r²SCAN gives CaAgP (P-62m) a formation energy from the elements of -0.88 eV atom⁻¹.